According to r²SCAN, the copper manganese hafnium fluoride Cu2MnHfF8 (I-4) has a net magnetic moment of 0.4 μB/atom.
At the GGA-PBE level, a sheet of lead chromium tungsten telluride Pb2CrWTe6 shows a work function of 4.7 eV.
At the WC level, MgZnSe2 (R-3m) shows a calculated band gap of 0.3 eV.
At the GGA-PBEsol level, the titanium molybdenum silicide TiMoSi2 (P2_1/m) (uniaxial strain ε = -3.6% along [001]) shows a longest distance from Mo to its first shell of neighbours of 2.592 Å and a mean transverse strain of 1.106 %.
At the rVV10 level, SnPb3Se2Te2 (Pm) shows a lowest optical phonon at the zone centre (negative if imaginary) of 23.38 cm⁻¹.
According to GGA-PBE, ordered Hf0.2Zr0.8N (I4/m) has a volume of 12 Å³/atom.
At the rigid-ion Morse (force field) level, ordered Si0.75Ge0.25O2 (Pmmm) (uniaxial strain ε = +1% along [100]) shows an energy relative to the unstrained cell of 1.065 meV/atom and a uniaxial stress, positive in tension of 3.931 GPa.
At the GGA-PBEsol level, the gadolinium silver boride GdAg3B (Pm-3m) (remark: doubtful) shows a density of states within about 0.2 eV of the Fermi level of 0.933 states/eV per atom and a spin polarisation near the Fermi level of -50.57 %.
According to rev-vdW-DF2, ordered W0.5Mo0.5STe (P-6m2) ([11-20]–[1-100] shear strain: +5.4%) has a mean distance to the nearest neighbour of 2.564 Å, a shortest distance from S to its first shell of neighbours of 2.427 Å and a longest distance from S to its first shell of neighbours of 2.478 Å.
According to MACE-MPA-0 (machine-learned potential), the lead titanium tin oxide Pb2TiSnO6 (I4mm) (-0.5% equibiaxial strain in (001)) has an energy relative to the unstrained cell of 0.323 meV/atom and a mean in-plane stress, positive in tension of -0.682 GPa.
According to r²SCAN, the barium hafnium ruthenium oxide Ba2HfRuO6 (P4/mmm) (remark: not the ground state) has a net magnetic moment of 0.2 μB/atom.
At the SevenNet-0 (machine-learned potential) level, the palladium selenide Pd4Se (P-42_1c) shows a volume of 16 Å³/atom.